First-principles data

At the harmonic transition-state theory on r2SCAN+rVV10//rev-vdW-DF2 level, the reaction BH2OC(CH3)(CHC(CH3)(O))* → acac* + BH2* on Rh(211) (acac: acetylacetonate) (remark: the same calculation in rev-vdW-DF2 missed its lab check on barriers; a lower, chelated state may have been missed; the slab's lower magnetic state isn't used) shows a log10(k1/s⁻¹), forward step, T = 200 °C of 4.1, a log10(k1/s⁻¹), forward step, T = 300 °C of 5.7 and a log10(k1/s⁻¹), forward step, T = 400 °C of 6.9.

At the harmonic transition-state theory on rev-vdW-DF2 level, the reaction Si3H8* → SiH3SiHSiH3* + H* on Si-terminated CoSi2(111) precovered with 2.7 Me-amd per nm² (1.49 nm² cell, Me-amd: N,N'-dimethylacetamidinate) (remark: this method missed its lab check on clean surfaces' barriers; the layer has a lower arrangement that the search missed; the surface itself rearranges; the layer rearranges into a higher form than its reference, and a lower one may exist) shows a log10(k1/s⁻¹), forward step, T = 200 °C of 5.9, a log10(k1/s⁻¹), forward step, T = 300 °C of 7.0, a log10(k1/s⁻¹), forward step, T = 400 °C of 7.8 and a base-10 logarithm of the reaction probability per incident gas molecule at 300 °C, if not blocked by the layer of -5.7.

At the harmonic transition-state theory on optB88-vdW//rev-vdW-DF2 level, CH2NH(ads) → CH2(ads) + NH(ads) on mixed-terminated (Si/Ti) Ti5Si3(0001) (remark: the same calculation in rev-vdW-DF2 missed its lab check on barriers; the program warned about an electronic state) shows a log10(k1/s⁻¹), forward step, T = 200 °C of 6.1, a log10(k1/s⁻¹), forward step, T = 300 °C of 7.4, a log10(k1/s⁻¹), forward step, T = 400 °C of 8.3, a log10 of the reverse reaction rate per site in s⁻¹ at unit coverages and 300 °C of -9.2 and a common logarithm of the reaction probability per molecule striking the surface from the gas at 300 °C of 0.0.

According to harmonic transition-state theory on RPBE//rev-vdW-DF2, the reaction CH3CH2OH* → CH2CH2OH* + H* on Ru(0001) precovered with 2.0 CH2CHCHCH2 per nm² (1.02 nm² cell) (remark: the reactant is unbound in this method, so this means little) has a log10(k1/s⁻¹), forward step, T = 200 °C of 1.8, a log10(k1/s⁻¹), forward step, T = 300 °C of 3.6 and a log10(k1/s⁻¹), forward step, T = 400 °C of 4.8.

According to harmonic transition-state theory on optB88-vdW//rev-vdW-DF2, the reaction NiCp(NO)* → Ni(Cp)* + NO* on Ni/Si-terminated NiSi(111) precovered with 2.6 N(CH3)2 per nm² (1.16 nm² cell) (remark: the same calculation in rev-vdW-DF2 missed its lab check on clean surfaces' barriers; the layer rearranges into a higher form than its reference, and a lower one may exist; an adsorbed state may be short-lived; may be too fast, as any rise to the separated fragments isn't counted) has a log10(k1/s⁻¹), forward step, T = 200 °C of 5.6, a log10(k1/s⁻¹), forward step, T = 300 °C of 6.9 and a log10(k1/s⁻¹), forward step, T = 400 °C of 7.8.

At the harmonic transition-state theory on RPBE//rev-vdW-DF2 level, the reaction Ni(iPr-amd)2* → Ni(CH3CH(CH3)NC(CH3)NC(CH3)CH3)(iPr-amd)* + H* on Al/Ni-terminated NiAl(110) precovered with 8.5 H per nm² (1.64 nm² cell, iPr-amd: N,N'-diisopropylacetamidinate) (remark: the barrier may be far too high, as the path may not begin at the reactant's lowest pose; the surface itself rearranges; may be too fast, as any rise to the separated fragments isn't counted; the reactant is unbound in this method, so this means little) shows a log10(k1/s⁻¹), forward step, T = 200 °C of 10.0, a log10(k1/s⁻¹), forward step, T = 300 °C of 10.7 and a log10(k1/s⁻¹), forward step, T = 400 °C of 11.1.

At the harmonic transition-state theory on RPBE//rev-vdW-DF2 level, Al(CH3)2Cl2* + Cu* → Al(CH3)Cl2* + Cu(CH3)* on θ-CuAl2(101) with mixed Al/Cu termination (remark: a lower path, on which other bonds change too, may exist) shows a log10 of the site-normalized forward rate constant in s⁻¹ at unit coverages, 200 °C of 2.6, a log10 of the site-normalized forward rate constant in s⁻¹ at unit coverages, 300 °C of 4.4, a log10 of the site-normalized forward rate constant in s⁻¹ at unit coverages, 400 °C of 5.7 and a log10 of the reverse reaction rate per site in s⁻¹ at unit coverages and 300 °C of 5.8.

According to harmonic transition-state theory on optB88-vdW//rev-vdW-DF2, the reaction CH2CHCH* → CH2CCH* + H* on Al/Rh-terminated RhAl(110) precovered with 5.9 Al(CH3) per nm² (1.01 nm² cell) (remark: the same calculation in rev-vdW-DF2 missed its lab check on clean surfaces' barriers; the layer rearranges into a higher form than its reference, and a lower one may exist; an adsorbed state may be short-lived; the barrier may be far too high, as the path may not begin at the reactant's lowest pose; only an estimate, as no saddle converged) has a log10(k1/s⁻¹), forward step, T = 200 °C of 1.3, a log10(k1/s⁻¹), forward step, T = 300 °C of 3.3 and a log10(k1/s⁻¹), forward step, T = 400 °C of 4.8.

At the harmonic transition-state theory on RPBE//rev-vdW-DF2 level, MoO2Br2* + B* → MoO2Br* + BBr* on Mo(110) (23.2 B/nm² precoverage) (1.12 nm² cell) (remark: a ligand has nearly left the adsorbed molecule; may be too fast, as any rise to the separated fragments isn't counted) shows a log10 of the site-normalized forward rate constant in s⁻¹ at unit coverages, 200 °C of 2.4, a log10 of the site-normalized forward rate constant in s⁻¹ at unit coverages, 300 °C of 4.2 and a log10 of the site-normalized forward rate constant in s⁻¹ at unit coverages, 400 °C of 5.4.

According to harmonic transition-state theory on rev-vdW-DF2, the reaction Cu(Me-amd)* → Cu* + Me-amd* on Al/Cu-terminated η2-CuAl(001) (axes b < c < a) (Me-amd: N,N'-dimethylacetamidinate) (remark: this method missed its lab check on barriers) has a log10(k1/s⁻¹), forward step, T = 200 °C of 7.9, a log10(k1/s⁻¹), forward step, T = 300 °C of 8.8, a log10(k1/s⁻¹), forward step, T = 400 °C of 9.4, a log10 of the reverse reaction rate per site in s⁻¹ at unit coverages and 300 °C of 5.8 and a common logarithm of the reaction probability per molecule striking the surface from the gas at 300 °C of 0.0.

At the harmonic transition-state theory on rev-vdW-DF2 level, the reaction Ti(CH3)2Cp2* → Ti(CH2)(CH3)Cp2* + H* on Si-terminated C54-TiSi2(111) precovered with 3.9 N(CH3)2 per nm² (1.82 nm² cell) (remark: this method missed its lab check on clean surfaces' barriers; the barrier may be too high, as the path starts above the reactants' lowest state; the layer rearranges into a higher form than its reference, and a lower one may exist; the search may have missed a lower arrangement of the layer; only an estimate, as no saddle converged; may be too fast, as any rise to the separated fragments isn't counted) shows a log10(k1/s⁻¹), forward step, T = 200 °C of -11.0, a log10(k1/s⁻¹), forward step, T = 300 °C of -7.1, a log10(k1/s⁻¹), forward step, T = 400 °C of -4.4 and a base-10 logarithm of the reaction probability per incident gas molecule at 300 °C, if not blocked by the layer of -20.1.

At the harmonic transition-state theory on rev-vdW-DF2 level, Pt(111): cyclo[CH2CH2CH2CH2CH2CH2CH2CH]* → cyclo[CH2CH2CH2CH2CH2CH2CHCH]* + H* (remark: this method missed its lab check on barriers) shows a log10(k1/s⁻¹), forward step, T = 200 °C of 8.1, a log10(k1/s⁻¹), forward step, T = 300 °C of 9.1, a log10(k1/s⁻¹), forward step, T = 400 °C of 9.7 and a log10 of the reverse reaction rate per site in s⁻¹ at unit coverages and 300 °C of 4.5.

At the harmonic transition-state theory on optB88-vdW//rev-vdW-DF2 level, CHC(O)CHCC* → CHCCHCC* + O* on Al/Ru-terminated RuAl(110) (remark: the same calculation in rev-vdW-DF2 missed its lab check on barriers) shows a log10(k1/s⁻¹), forward step, T = 200 °C of 6.8, a log10(k1/s⁻¹), forward step, T = 300 °C of 7.9, a log10(k1/s⁻¹), forward step, T = 400 °C of 8.8 and a log10 of the reverse reaction rate per site in s⁻¹ at unit coverages and 300 °C of -1.1.

According to harmonic transition-state theory on RPBE//rev-vdW-DF2, the reaction SiH3CH3* → SiH2CH3* + H* on Si-terminated tetragonal MoSi2(112) precovered with 1.8 C6H6 per nm² (1.65 nm² cell) (remark: the reactant is unbound in this method, so this means little) has a log10(k1/s⁻¹), forward step, T = 200 °C of 4.3, a log10(k1/s⁻¹), forward step, T = 300 °C of 5.6 and a log10(k1/s⁻¹), forward step, T = 400 °C of 6.5.

According to harmonic transition-state theory on r2SCAN+rVV10//rev-vdW-DF2, the HCO* → CO* + H* elementary reaction on Si-terminated ZrSi2 ((021) facet, axes c < a < b) (remark: the same calculation in rev-vdW-DF2 missed its lab check on barriers) has a log10(k1/s⁻¹), forward step, T = 200 °C of 2.7, a log10(k1/s⁻¹), forward step, T = 300 °C of 4.5, a log10(k1/s⁻¹), forward step, T = 400 °C of 5.8 and a log10 of the reverse reaction rate per site in s⁻¹ at unit coverages and 300 °C of 2.3.

At the harmonic transition-state theory on r2SCAN+rVV10//rev-vdW-DF2 level, the reaction Ni(CH2CHCH2)(Cp)* + H* → Ni(Cp)* + CH3CHCH2* on Al-terminated Ni2Al3(10-11) (remark: the same calculation in rev-vdW-DF2 missed its lab check on barriers; only an estimate, as no saddle converged) shows a log10 of the site-normalized forward rate constant in s⁻¹ at unit coverages, 200 °C of 0.3, a log10 of the site-normalized forward rate constant in s⁻¹ at unit coverages, 300 °C of 2.5, a log10 of the site-normalized forward rate constant in s⁻¹ at unit coverages, 400 °C of 4.0 and a log10 of the reverse reaction rate per site in s⁻¹ at unit coverages and 300 °C of -27.1.